Calculated properties

Crystal, Symmetry, Case, Method, Remark, Result
IrCoGeSi, P21, -, DFT (PBE), without LO-TO splitting, maximum zone-center phonon frequency (no LO-TO splitting) 377 cm^-1
Ca4TeSe3, Pm-3m, -, DFT (PBEsol), -, atomic volume 26.9 Å3/atom
HfZrTi2VN5, Imm2, -, SevenNet-l3i5 (machine-learned potential), -, ΔH_f -1.57 eV/atom
ZrMoS4, P-6m2, "neutral Zr-on-Mo antisite, 24-atom cell, from the pure elements", PET-OMAD-S (machine-learned potential), doubtful: it includes the strain energy of another functional's geometry, E_form -1.49 eV
AgCu5Sn2, "Pmm2, no. 25", "neutral Va_{Cu} (site 3 of 3), 32-atom cell, from the pure elements", r2SCAN meta-GGA, -, E_form 0.09 eV
rock-salt PbS, Fm-3m, "(001) surface, 14.6 Å film", PET-MAD-S 1.6 (machine-learned potential), -, surface energy γ 0.26 J/m²
Zn3Cd2HgS6, "P1, no. 1", -, r2SCAN meta-GGA, -, ΔH_f -0.78 eV/atom
In3PAsSb, "P3m1, no. 156", -, DFT (PBEsol), -, ΔH_f -0.12 eV/atom
ordered Ge0.75Si0.25, "P3m1, no. 156", "neutral Va_{Ge} (site 2 of 6), 32-atom cell", GFN1-xTB (tight binding), -, computed energy gap between occupied and unoccupied states 0.000 eV
ScInAl2N4, P2/m, "neutral In-on-Al antisite (site 1 of 2), 32-atom cell", DFT (PBEsol), -, average outward displacement of the defect's nearest neighbors 0.118 angstrom; largest host-atom relaxation distance 0.122 angstrom
Ga5NP3As, Imm2, "(100) surface, 3.8 Å film", r²SCAN+D4, -, computed min. direct gap 0.915 eV
ScZrGa2Ge2, "Amm2, no. 38", "neutral Va_{Ga} (site 1 of 2), 36-atom cell, from the pure elements", DFT (PBEsol), -, E_form 1.05 eV